When the gas-phase dissociative electron attachment e⁻ + PdMe2 → PdMe⁻ + CH3 is calculated with ωB97M-V//ωB97X-D3(BJ) (remark: not checked against measurements), the thermochemical threshold energy at 0 K is 1.09 eV.

When the ReO + Cl⁻ channel of DEA to gaseous ReOCl is calculated with PBE0-D3(BJ)//ωB97X-D3(BJ) (remark: not checked against measurements; a ground state's spin is unsure; lacks the spin-orbit correction), the thermochemical threshold energy at 0 K is 1.16 eV.

When the gas-phase dissociative electron attachment e⁻ + Hdmpd → CH3CCHC(CH2)CH3 + CH3⁻ (parent molecule: 2,4-dimethyl-1,3-pentadiene) is calculated with B2GP-PLYP-D3(BJ)//ωB97X-D3(BJ) (remark: not checked against measurements), the thermochemical threshold energy at 0 K is 4.07 eV.

When fragmentation of a free S(OH) molecule into S⁺ + OH⁻ by inelastic electron scattering is calculated with B2GP-PLYP-D3(BJ)//ωB97X-D3(BJ) (remark: not checked against measurements), the thermochemical threshold energy at 0 K is 11.71 eV.

We ran B2GP-PLYP-D3(BJ)//ωB97X-D3(BJ) on the formation of the TaOI⁺/O⁻ ion pair in electron collisions with free TaO2I molecules (remark: not checked against measurements) and found that its thermochemical threshold energy at 0 K is 13.33 eV.

When the gas-phase dissociative ionization e⁻ + InMe2Cl → InMe2 + Cl⁺ + 2 e⁻ is calculated with ωB97M-V//ωB97X-D3(BJ) (remark: not checked against measurements), the thermochemical threshold energy at 0 K is 17.34 eV.

When the formation of the RuF2(OH)⁺/F⁻ ion pair in electron collisions with free RuF3(OH) molecules is calculated with ωB97M-V//ωB97X-D3(BJ) (remark: not checked against measurements; a ground state's spin is unsure), the thermochemical threshold energy at 0 K is 9.77 eV.

We ran ωB97M-V//ωB97X-D3(BJ) on the gas-phase ion-pair formation e⁻ + SiH2(OEt)2 → SiH(OEt)2⁺ + H⁻ + e⁻ (remark: not checked against measurements) and found that its thermochemical threshold energy at 0 K is 9.35 eV.